Computed values

With r2SCAN meta-GGA, we obtain for a (101) slab of PbY2O2 (No. 139) an E_surf of 0.87 J/m².
Calculations on a (100) slab of Hf5O2 (No. 15) with r2SCAN+rVV10 yield an E_surf of 2.36 J/m².
Calculations on the (11-2) surface of Mn6AlSi (C2/m) with r2SCAN meta-GGA yield an E_surf of 1.86 J/m².
Calculations on a (20-1) slab of Bi3InTe6 (No. 8) with r2SCAN+rVV10 yield an E_surf of 0.40 J/m².
With r2SCAN+rVV10, we obtain for a (01-18) slab of BiSbTeSe2 (No. 160) an E_surf of 0.38 J/m².
With r2SCAN meta-GGA, we obtain for a (101) slab of Mn3FeGe2 (No. 8) an E_surf of 1.20 J/m².
Calculations on a (20-1) slab of Ni7Si3 (No. 12) (spin-unpolarized) with r2SCAN meta-GGA yield an E_surf of 2.01 J/m².
Calculations on the (021) surface of CuZr24W7N48 (Cm) with r2SCAN meta-GGA yield an E_surf of 1.00 J/m².
With r2SCAN+rVV10, we obtain for a (111) slab of Bi24PdTe23Se24 (No. 1) (remark: may be polar) an E_surf of 0.36 J/m².
With r2SCAN meta-GGA, we obtain for the (103) surface of Na3Sr2SbO6 (Fddd) an E_surf of 0.64 J/m².
Calculations on a (0001) slab of Hf3Ga3C5 (No. 194) with r2SCAN meta-GGA yield an E_surf of 0.80 J/m².
With r2SCAN meta-GGA, we obtain for a (40-1) slab of B-gadolinium oxide an E_surf of 1.09 J/m².
With r2SCAN meta-GGA, we obtain for a (111) slab of Ti6Ga2O (No. 225) an E_surf of 1.90 J/m².
With r2SCAN meta-GGA, we obtain for a (013) slab of orthorhombic dicobalt silicide an E_surf of 2.08 J/m².
Calculations on the (10-15) surface of Ce3Al4Si6 (P-3m1) with r2SCAN meta-GGA yield an E_surf of 0.90 J/m².
Calculations on a (211) slab of Hf3Si (No. 86) with r2SCAN+rVV10 yield an E_surf of 2.42 J/m².
With r2SCAN meta-GGA, we obtain for a (10-14) slab of Tm2GeTe (No. 166) an E_surf of 0.71 J/m².
With r2SCAN meta-GGA, we obtain for a (110) slab of L12 NbIr3 an E_surf of 3.32 J/m².
With DFT (PBEsol), we obtain for a (100) slab of tetragonal Nb4N3 an E_surf of 1.86 J/m².
Calculations on a (111) slab of Nb6PdPt (No. 200) with r2SCAN meta-GGA yield an E_surf of 2.47 J/m².
Calculations on the (10-12) surface of Ba3MgTa2O9 (P-3m1) with r2SCAN meta-GGA yield an E_surf of 1.02 J/m².
With r2SCAN+rVV10, we obtain for a (010) slab of Pr3SiS2 (No. 71) an E_surf of 0.85 J/m².
Calculations on a (0001) slab of Sc18Mo2TeO36 (No. 147) with r2SCAN meta-GGA yield an E_surf of 0.86 J/m².
With r2SCAN meta-GGA, we obtain for a (210) slab of cubic perovskite barium bismuthate an E_surf of 0.58 J/m².
Calculations on a (110) slab of K2MgSnTe4 (No. 121) with r2SCAN meta-GGA yield an E_surf of 0.20 J/m².
Calculations on a (11-26) slab of Zr4O (No. 148) with DFT (PBEsol) yield an E_surf of 1.83 J/m².
With r2SCAN meta-GGA, we obtain for a (11-23) slab of LaAl3Ge3 (No. 148) an E_surf of 0.66 J/m².
With r2SCAN+rVV10, we obtain for a (101) slab of C4S2F12 (No. 14) an E_surf of 0.11 J/m².
Calculations on a (100) slab of Tm3Mg2Al (No. 65) with r2SCAN meta-GGA yield an E_surf of 1.10 J/m².
Calculations on a (101) slab of Mg2Si5N8 (No. 4) with r2SCAN meta-GGA yield an E_surf of 1.98 J/m².
With r2SCAN+rVV10, we obtain for a (10-11) slab of ScRuGe (No. 189) an E_surf of 2.26 J/m².
With RPBE, we obtain for the (110) surface of FeCo4Al3 (P4/mmm) an E_surf of 1.98 J/m².